{"formula": "Nb2IrB2", "sg": "Immm", "xc": "r²SCAN", "bulk resistivity times mean free path along the axis where the product is largest [×10⁻¹⁶ Ω m²]": 16.4}
{"formula": "orthorhombic Ag2SnTe2Se", "sg": "Cmc2_1, orthorhombic", "xc": "r²SCAN+rVV10", "bulk modulus B [GPa]": 45}
{"formula": "hexagonal Sc3Al3C2O5", "sg": "P6_3/mmc, hexagonal", "xc": "r²SCAN shifted to the HSE06 gap", "refractive index n (λ → ∞)": 2.40, "clamped-ion dielectric permittivity ε(∞)": 5.74, "refractive index n (λ = 589 nm)": 2.60, "long-wavelength Δn": 0.098, "birefringence at 589 nm": 0.153, "photon energy hν at the 1 per micron onset of direct absorption [eV]": 2.84}
{"formula": "tetragonal ScInAl2", "sg": "P4/mmm, tetragonal", "xc": "r²SCAN", "scandium 3d occupation number per atom": 2.2, "Sc 3d-band center vs. EF (occupied states) [eV]": -2.06, "indium 5s occupation number per atom": 1.0, "In 5s-band center vs. EF (occupied states) [eV]": -6.44, "indium 5p occupation number per atom": 2.2, "In 5p-band center vs. EF (occupied states) [eV]": -3.81}
{"formula": "monoclinic Mg8Pd2Bi", "sg": "C2/m, monoclinic", "xc": "r²SCAN", "Bi NQCC (absolute value) [MHz]": 185, "highest nuclear quadrupole resonance frequency of bismuth [MHz]": 29.8}
{"formula": "monoclinic ordered Sr0.75Ca0.25Ag", "sg": "Pm, monoclinic", "xc": "r²SCAN", "formation enthalpy [eV/atom]": -0.3}
{"formula": "orthorhombic TiNb4Mo3", "sg": "Pmmm, orthorhombic", "xc": "r²SCAN", "minimum Nb–Mo interatomic distance [Å]": 2.74, "minimum Ti–Nb interatomic distance [Å]": 2.80}
{"formula": "Ti3Ru2Au", "sg": "P4/mmm", "xc": "r²SCAN", "unscreened intraband plasma energy [eV]": 4.11, "lowest principal unscreened plasma frequency [eV]": 3.47, "first (lowest) plasmon energy [eV]": 11.44, "fraction of incident sunlight absorbed by an opaque specimen [%]": 43, "T_vis of a 10 nm film [%]": 19, "spectral width of the indefinite-permittivity range [eV]": 0.00}
{"formula": "orthorhombic Mg2NiRuAs2", "sg": "Ibam, orthorhombic", "xc": "r²SCAN", "electric field gradient Vzz at As [×10²¹ V/m²]": -8.74, "quadrupole asymmetry parameter for arsenic": 0.19, "As NQCC (absolute value) [MHz]": 65.7, "highest nuclear quadrupole resonance frequency of arsenic [MHz]": 33.1}
{"formula": "tetragonal V2Pd9Ga", "sg": "P4/mmm, tetragonal", "xc": "r²SCAN", "cell volume per atom [Å^3/atom]": 15}
{"formula": "orthorhombic Cr(SH)S", "sg": "Pnma, orthorhombic", "xc": "r²SCAN", "chromium 3d occupation number per atom": 4.7, "Cr 3d-band center vs. VBM (occupied states) [eV]": -2.27, "hydrogen 1s occupation number per atom": 0.5, "H 1s-band center vs. VBM (occupied states) [eV]": -5.95, "sulfur 3p occupation number per atom": 4.6, "S 3p-band center vs. VBM (occupied states) [eV]": -3.35}
{"formula": "PtSc7Br12", "sg": "R-3", "xc": "r²SCAN+rVV10", "effective mass of electrons [m_0]": 3.70}
{"formula": "monoclinic FeSn2", "sg": "C2/m, monoclinic", "xc": "r²SCAN", "electric field gradient Vzz at Fe [×10²¹ V/m²]": 4.12, "quadrupole asymmetry parameter for iron": 0.34}
{"formula": "mangangordonite (MnAl2(PO4)2(OH)2·8H2O)", "xc": "r²SCAN+U", "saturation magnetization [T]": 0.17}
{"formula": "Fe2Ni5Al", "sg": "I4/mmm", "xc": "r²SCAN", "mean atoms-in-molecules (AIM) basin volume for Fe [Å3]": 10.5, "mean atoms-in-molecules (AIM) basin volume for Ni [Å3]": 12.5, "mean atoms-in-molecules (AIM) basin volume for Al [Å3]": 5.2}
{"formula": "monoclinic La2C2F", "sg": "C2/c, monoclinic", "xc": "r²SCAN", "N_5d(EF) of La in states/(eV·La atom)": 0.28, "N_4f(EF) of La in states/(eV·La atom)": 0.072, "N_2p(EF) of C in states/(eV·C atom)": 0.18, "N_2p(EF) of F in states/(eV·F atom)": 0.014}